Computed values

According to PBEsol, the (101) surface plane of CeCoSb₂ in P4/nmm (film 7.8 angstroms in thickness) has a surface energy of 0.93 J m-2.
At the r2SCAN level, Zr₃MoV₂Si₃ in Amm2 shows a calculated density of 6.126 g/cm3, a mean nearest-neighbour distance of 2.626 Å, a unit-cell edge length a of 3.550 Å, a length of lattice vector b of 12.11 Å, a c-axis length of 7.007 Å and an average nearest-neighbor distance around V (CN = 12) of 2.886 Å.
According to vdW-DF, P at the As position (PAs) (5-fold site) in LaAs₅ in P2₁/m (site fraction 1/30) has a calculated gap between the highest occupied and lowest unoccupied levels of 0.000 eV.
At the TM level, the (11-20) surface plane of InAsF₆ in R-3 (film 15.2 angstroms in thickness) shows a CBM depth below vacuum of 3.93 eV.
According to HSE06, the neutral B vacancy (VB) in TlCoB₂O₆ in R-3 (vs. pure elements, 30 atoms/cell) (remark: doubtful: it includes the strain energy of another functional's geometry) has a defect formation enthalpy ΔHf of 10.15 eV.
According to HLE16, the (010) surface plane of Cd₄HgSeTe₄ in Cm (film 6.8 angstroms in thickness) has an IP of 6.65 eV.
According to r2SCAN, the neutral Ni vacancy (VNi) (12-fold site) in Ni₇GaP₂ in I4/mmm (50-atom supercell) has an average outward movement of the atoms coordinating the defect site of -0.012 Å and a largest atomic shift in the host crystal of 0.034 Å.
According to PBEsol, Pd₂Ni₂AgIn₅ in P3m1 has a K0 of 112 GPa.
According to HSE06, the neutral F vacancy (VF) in SrPdF₆ in R-3 (32-atom supercell) has a calculated largest gap near EF of 3.435 eV, a calculated gap between the highest occupied and lowest unoccupied levels of 3.435 eV, a total spin moment per cell of 1 Bohr magnetons and a highest spin magnetic moment among all atomic sites of 0.632 Bohr magnetons.
At the LDA level, Bi at the S position (BiS) in a sheet of Hf₂TiS₂Se₄ (site fraction 1/6) shows a vacuum work function of 5.56 eV.
At the HSE06 level, Mn2Fe2NiPd2 in I4mm shows a N(E) within ~0.4 eV of EF of 0.381 states/eV per atom, an electron spin polarization in an energy window around EF of -45.85 % and a highest spin magnetic moment among all atomic sites of 3.876 Bohr magnetons.
According to HSE06, a neutral Y vacancy in KYRuH6 in F-43m (72-atom cell) has a calculated largest gap near EF of 1.409 eV, a calculated gap between the highest occupied and lowest unoccupied levels of 1.026 eV, a total spin moment per cell of 3 Bohr magnetons and a highest spin magnetic moment among all atomic sites of 0.378 Bohr magnetons.
According to WC, a (001)-cut slab of MoPt₂ (ca. 12 Å thick, outermost platinum exchanged for palladium) has a N(E) within ~0.2 eV of EF of 0.939 states/eV per atom.
At the HSE12s level, P substituting for C in Cr2C in R-3m (8.33% P) (remark: doubtful: the cell isn't fully relaxed) shows a N(E) within ~0.4 eV of EF of 0.436 states/eV per atom.
According to r2SCAN+SOC, CaLa₂CBi in P4/mmm has a N(E) within ~0.4 eV of EF of 0.490 states/eV per atom.
According to HISS, the (001) surface plane of GeSi₅ in P2/c (12.3 Å film with H-terminated surfaces) has a calculated bandgap of 2.04 eV.
At the r2SCAN+D3(BJ) level, a sheet of TiBi in P4/nmm (2 layers) shows a calculated bandgap of 0.00 eV.
According to SOGGA, the neutral Tl vacancy (VTl) in Na₂AgTlF₆ in R3 (vs. pure elements, 40 atoms/cell) has a defect formation enthalpy ΔHf of 3.41 eV.
According to PBEsol, BaPdP in I4₁md has a K0 of 77 GPa.
According to r2SCAN, the (001) surface plane of NiFe₂Se₄ in C2/m (film 15.6 angstroms in thickness) (remark: doubtful: it includes the strain energy of another functional's geometry) has a surface energy of 0.79 J m-2.
At the PET-OMat-S (machine-learned potential) level, Zr₂CoRh₂Ni₃ in F222 shows a transverse acoustic velocity vT in polycrystalline form of 3.017 km/s and an elastic Debye temperature θD of 416.4 K.
According to HSE12s, Pt₂CuIn in I4/mmm has a N(E) within ~0.4 eV of EF of 0.232 states/eV per atom.
According to LDA, the (111) surface plane of RhNi₃ in Pm-3m (film 8.2 angstroms in thickness) (remark: doubtful: it includes the strain energy of another functional's geometry) has a surface energy of 2.43 J m-2.
At the PET-OMat-S (machine-learned potential) level, IrCo₂Al₄ in R-3m (remark: without LO-TO splitting) shows a top zone-centre optical mode of 376 cm-1.